Simulation summary

compound, symmetry, theory, remark, result
TbRhSb, Pnma, r²SCAN, "metallic, and in good metals electrons carry most of the heat", K/μ 2.67; longitudinal elastic wave velocity (v_l) 4.25 km s⁻¹; transverse elastic wave velocity v_t 2.13 km s⁻¹; average elastic wave velocity v_m 2.38 km s⁻¹; Debye temperature 256 K; κ_min 0.62 W/m·K
YMgAu2Al2, P-3m1, r²SCAN, -, yttrium 4d density of states at the Fermi energy per eV per yttrium atom 0.99; gold 5d density of states at the Fermi energy per eV per gold atom 0.098; aluminum 3p density of states at the Fermi energy per eV per aluminum atom 0.56
Sc2O2Se, P-3m1, r²SCAN, -, d_NN(Sc–O) 2.13 Å; d_NN(Sc–Se) 2.81 Å
CeCuSb2, P4/nmm, r²SCAN, -, largest spin magnetic moment in an atom-centered sphere 0.95 μB
RbHP2O6, C2/c, r2SCAN shifted to the HSE06 gap, -, index of refraction at 589 nm for light polarized 19° from the c-axis 1.50; b-axis refractive index at 589 nm 1.51; refractive index at 589 nm in a direction 34° from the a axis 1.57
MgFeTiO4, P4_1, HSE, -, calculated minimum direct band gap 2.38 eV
Rb2Ce2PuS6, C2/m, r2SCAN+rVV10, -, size of the spin moment per cerium atom with spin-orbit interaction included 0.66 μB; size of the spin moment per plutonium atom with spin-orbit interaction included 4.36 μB; total spin magnetic moment with spin-orbit coupling 5.82 μB per formula unit
TaNb14Sn, P4/mmm, r²SCAN, -, real relative permittivity (n² − k²) at 633 nm -9.3; imaginary dielectric function ε_2(633 nm) 20
RbMg2TlBi2, P4mm, r2SCAN+rVV10, -, average Bader volume per Rb atom 30.4 Å³; average Bader volume per Mg atom 8.3 Å³; average Bader volume per Tl atom 39.3 Å³; average Bader volume per Bi atom 56.7 Å³
SrCu6P2, P4/mmm, r²SCAN, -, ⟨q_Bader⟩(Sr) 1.46 e; ⟨q_Bader⟩(Cu) 0.07 e; ⟨q_Bader⟩(P) -0.95 e
Nb3Ge2, P4/mbm, r²SCAN, -, volume per atom 16.7 Å3/atom
KNa2GdI6, C2, r2SCAN+rVV10, -, magnetic moment at the Gd site 7.01 μB
Cs2SrBr4, Cmce, r2SCAN+rVV10, -, electric field gradient V_zz at Cs 2.09 ×10²¹ V/m²; asymmetry parameter η of the Cs EFG tensor 0.75; absolute value of the nuclear quadrupole coupling constant of cesium 0.173 MHz; max. NQR freq. (Cs) 0.035 MHz; electric field gradient V_zz at Sr 2.42 ×10²¹ V/m²; asymmetry parameter η of the Sr EFG tensor 0.49
Ag7Zn2Ga3, P2/m, r²SCAN, -, real relative permittivity (n² − k²) at 633 nm -24; imaginary dielectric function ε_2(633 nm) 15
Ga4GeS7, Pc, HSE, -, calculated minimum direct band gap 3.32 eV; calculated fundamental gap including spin–orbit effects 3.26 eV
Sr5Mg4In, P4/mmm, r²SCAN, -, elastic shear modulus 13.9 GPa; Young modulus 34.5 GPa; Poisson's ratio σ 0.24; density 2.99 g/cm^3; B 22.3 GPa; universal anisotropy index (5G_V/G_R + K_V/K_R − 6) 2.2